Computed values

Formula, Symmetry, Method, Result
tetragonal SrCaCr2O8 (strontium calcium chromium oxide), I-4m2, r2SCAN, optical dielectric constant 3.28; ε_ion 4.78; index of refraction (n) 1.81; linear birefringence 0.107; reflectance R (hν < E_g) 0.083; electronic polarizability 18.0 Å³ per formula unit
orthorhombic-I HfO2, Pbca, r2SCAN, r.m.s. amplitude of vibration of hafnium parallel to the a axis at 298 K 0.051 Å; rms displacement of Hf along the b axis at 298 K 0.052 Å; rms thermal displacement of Hf atoms parallel to c at 298 K 0.050 Å; r.m.s. amplitude of vibration of oxygen parallel to the a axis at 298 K 0.068 Å; rms displacement of O along the b axis at 298 K 0.066 Å; rms thermal displacement of O atoms parallel to c at 298 K 0.065 Å